First-principles data

Q: What does PBEsol on r²SCAN+rVV10 geometries give for defective BaZrO3 in the perovskite structure with 1 O vacancy and 2 Zr-site Y per 8 f.u. (lowest arrangement found, stress-free, space group Pmm2, pseudocubic axes a ≤ b ≤ c) (remark: not checked against measurements)?
A: The mean Born effective charge Z*aa of Y is 2.95 e, the avg. Y Born effective charge (BEC, bb component) is 4.54 e, the average dynamical effective charge of yttrium in the c direction is 4.53 e, the mean Born effective charge Z*aa of O is -2.79 e, the avg. O Born effective charge (BEC, bb component) is -2.82 e and the average dynamical effective charge of oxygen in the c direction is -2.85 e.